Computed values

TaNbSn (I4mm) was studied in LDA, where its DOS near E<sub>F</sub> (about ±0.2 eV) equals 0.488 states/eV per atom and its mean Fermi speed equals 4.456 10⁵ m/s.
Within r²SCAN+rVV10, Hf3Pd2NiGaAl2 (Amm2) is found to have a DOS near E<sub>F</sub> (about ±0.2 eV) of 0.287 states/eV per atom.
The (100) face of silver(III) fluoride (AgF<sub>3</sub>) (Pnma) (8.6 Å thick film) was studied in SOGGA, where its DOS near E<sub>F</sub> (about ±0.2 eV) equals 0.356 states/eV per atom.
The (010) face of FePd<sub>2</sub>Ni<sub>6</sub> (C2/m) (5.3 Å thick film) was studied in HSE06, where its DOS near E<sub>F</sub> (about ±0.2 eV) equals 0.240 states/eV per atom, its spin polarization near E<sub>F</sub> equals -4.25 % and its maximum atom-resolved spin moment equals 3.507 Bohr magnetons.
Within LDA, the (100) face of MgY<sub>2</sub>Cu<sub>2</sub> (P4/mbm) (3.8 Å thick film) (remark: doubtful) is found to have a DOS near E<sub>F</sub> (about ±0.2 eV) of 0.937 states/eV per atom.
Within r²SCAN+SOC, a sheet of IrPt2S6 (C2/m) (2 layers) is found to have a DOS near E<sub>F</sub> (about ±0.2 eV) of 0.372 states/eV per atom.
The (10-11) face of Co<sub>2</sub>PdNi<sub>2</sub> (R-3m) (4.4 Å thick film) was studied in TM, where its DOS near E<sub>F</sub> (about ±0.2 eV) equals 1.104 states/eV per atom, its spin polarization near E<sub>F</sub> equals -70.93 % and its maximum atom-resolved spin moment equals 1.922 Bohr magnetons.
The (10-10) face of Pd<sub>3</sub>Ni<sub>3</sub>Ge<sub>2</sub>Si (P-62m) (10.7 Å thick film) was studied in HSE06, where its DOS near E<sub>F</sub> (about ±0.2 eV) equals 0.272 states/eV per atom.
Within LDA, a nanosheet of TiTe<sub>5</sub> (Cmcm) (1 ML) is found to have a DOS near E<sub>F</sub> (about ±0.2 eV) of 0.112 states/eV per atom.
Within r²SCAN+rVV10, Pt<sub>5</sub>Ni<sub>4</sub>Cu (P4/mmm) is found to have a DOS near E<sub>F</sub> (about ±0.2 eV) of 0.899 states/eV per atom, a spin polarization near E<sub>F</sub> of -58.62 % and a maximum atom-resolved spin moment of 1.003 Bohr magnetons.
Within HSE06, YRhZn (P-62m) is found to have a DOS near E<sub>F</sub> (about ±0.2 eV) of 0.409 states/eV per atom.
The (100) face of MgLaRhSi<sub>2</sub> (I-4m2) (6.2 Å thick film) was studied in HISS, where its DOS near E<sub>F</sub> (about ±0.2 eV) equals 0.403 states/eV per atom.
A nanosheet of V<sub>3</sub>S<sub>2</sub> (I4/mmm) (1 ML) was studied in HSE06+D3(BJ) (remark: doubtful), where its DOS near E<sub>F</sub> (about ±0.2 eV) equals 0.489 states/eV per atom.
Within HSE06, a thin film exposing the (010) face of LaRu<sub>2</sub>B<sub>2</sub> (thickness of about 9 Å, with substitution of the outermost La by Y) is found to have a DOS near E<sub>F</sub> (about ±0.2 eV) of 0.331 states/eV per atom.
Within PBEsol, a thin film exposing the (100) face of Sc<sub>2</sub>Ni<sub>6</sub>Si (slab thickness of about 8 Å, indexed in the ordered cell, Ni atoms nearest the surface replaced with Pt) is found to have a DOS near E<sub>F</sub> (about ±0.2 eV) of 0.617 states/eV per atom.
Within PBEsol, the (11-20) face of V<sub>3</sub>Cr<sub>4</sub> (R3m) (6.1 Å thick film) is found to have a DOS near E<sub>F</sub> (about ±0.2 eV) of 1.297 states/eV per atom.
LiZrSe<sub>2</sub> (P-3m1) was studied in PBEsol, where its DOS near E<sub>F</sub> (about ±0.2 eV) equals 0.390 states/eV per atom and its mean Fermi speed equals 5.372 10⁵ m/s.
Within HSE06, the (110) face of TiCoNiZn (F-43m) (8.1 Å thick film) is found to have a DOS near E<sub>F</sub> (about ±0.2 eV) of 0.450 states/eV per atom.
Within OFR2, SrAg<sub>2</sub>GaGe (I4mm) is found to have a DOS near E<sub>F</sub> (about ±0.2 eV) of 0.394 states/eV per atom.
The (101) face of Ta<sub>4</sub>NiP (P4/mcc) (7.6 Å thick film) was studied in r²SCAN+rVV10, where its DOS near E<sub>F</sub> (about ±0.2 eV) equals 0.828 states/eV per atom.
The (110) surface of RhPdZnAl (P4mm) (10.7 Å film) was studied in PBEsol, where its DOS near E<sub>F</sub> (about ±0.2 eV) equals 0.320 states/eV per atom.
Within r2SCAN, the (100) face of VPd<sub>7</sub> (I4/mmm) (9.7 Å thick film) (remark: doubtful) is found to have a DOS near E<sub>F</sub> (about ±0.2 eV) of 0.891 states/eV per atom, a spin polarization near E<sub>F</sub> of 9.33 % and a maximum atom-resolved spin moment of 1.903 Bohr magnetons.
A thin film exposing the (11-20) face of Sc<sub>4</sub>Pt<sub>2</sub>CuZn (parent-cubic {110} orientation, thickness of about 9 Å, with replacement of the outermost copper by iron) was studied in HSE12s, where its DOS near E<sub>F</sub> (about ±0.2 eV) equals 0.734 states/eV per atom.
The (11-20) face of Hf<sub>4</sub>AuZnN<sub>2</sub> (P-6m2) (6.4 Å thick film) was studied in PBEsol, where its DOS near E<sub>F</sub> (about ±0.2 eV) equals 0.725 states/eV per atom.
The (100) face of Nb<sub>2</sub>Rh<sub>5</sub>Pt<sub>5</sub> (C2/m) (15.6 Å thick film) was studied in HSE06, where its DOS near E<sub>F</sub> (about ±0.2 eV) equals 0.676 states/eV per atom.
Within PBEsol, the (110) surface of Pd5Ni (P4/mmm) (7.7 Å film) is found to have a DOS near E<sub>F</sub> (about ±0.2 eV) of 1.755 states/eV per atom, a spin polarization near E<sub>F</sub> of -37.71 % and a maximum atom-resolved spin moment of 0.930 Bohr magnetons.
The (100) face of Au<sub>2</sub>Ag<sub>2</sub>SnBi (I4mm) (8.3 Å thick film) was studied in r2SCAN, where its DOS near E<sub>F</sub> (about ±0.2 eV) equals 0.394 states/eV per atom.
Within v2-sregTM, a thin film exposing the (100) face of YPd<sub>2</sub>Si<sub>2</sub> (thickness of about 8 Å, with substitution of the outermost Pd by Au) (remark: doubtful) is found to have a DOS near E<sub>F</sub> (about ±0.2 eV) of 0.484 states/eV per atom.
Within MS-PBEl, the (100) surface of TaWMo4 (Cmmm) (6.7 Å film) is found to have a DOS near E<sub>F</sub> (about ±0.2 eV) of 1.048 states/eV per atom.
CaRuBN (P4/nmm) was studied in optB86b-vdW, where its DOS near E<sub>F</sub> (about ±0.2 eV) equals 0.515 states/eV per atom.
Zr<sub>3</sub>PtCu<sub>2</sub>Al<sub>3</sub> (P-62m) was studied in r2SCAN, where its DOS near E<sub>F</sub> (about ±0.2 eV) equals 0.444 states/eV per atom.
Within HSE12s, the (11-20) face of ScHfN<sub>2</sub> (R-3m) (4.8 Å thick film) is found to have a DOS near E<sub>F</sub> (about ±0.2 eV) of 0.452 states/eV per atom.